Co4CuAgAl2 (Cmmm), +4.5% biaxial strain in the (001) plane, other dimensions held by EAM (force field) => E(ε) − E(0) 45.88 meV per atom, average of the two in-plane principal stresses (tension taken as positive) 11.58 GPa
Mo₃WO₁₂ (P1), (001) biaxial strain, ε = +1.5% by DFT (r2SCAN) => E(ε) − E(0) 1.260 meV per atom, average of the two in-plane principal stresses (tension taken as positive) 0.904 GPa
Tl2PdHgCl6 (C2/m), +4.5% shear strain between [001] and [010] by DFT (r2SCAN) => E(ε) − E(0) 1.407 meV per atom, shear stress σ_s 0.345 GPa
Sr₃Bi₂Se₆ (R-3m), uniaxial ε_[1-100] = -1.5%, ε_⊥ = 0 by r²SCAN+D3(BJ) => E(ε) − E(0) 1.791 meV per atom, uniaxial stress σ (positive in tension) -1.304 GPa
Zr₃S₂Se₄ (P-3m1), (0001) biaxial strain, ε = -1% by r²SCAN+rVV10 => E(ε) − E(0) 2.345 meV per atom, average of the two in-plane principal stresses (tension taken as positive) -1.547 GPa
Ti4ZnInN2 (P-6m2), -2% uniaxial strain along [1-100] by PET-MAD-S 1.6 (machine-learned potential) => E(ε) − E(0) 3.962 meV per atom, uniaxial stress σ (positive in tension) -4.655 GPa
Li₂MgHgF₆ (R3), uniaxial ε_[0001] = +3%, ε_⊥ = 0 by DFT (r2SCAN) => E(ε) − E(0) 2.317 meV per atom, uniaxial stress σ (positive in tension) 2.152 GPa
AgAlSiS₄ (I-4), (001) biaxial strain, ε = +0.5% by N12 => E(ε) − E(0) 0.034 meV per atom, average of the two in-plane principal stresses (tension taken as positive) 0.199 GPa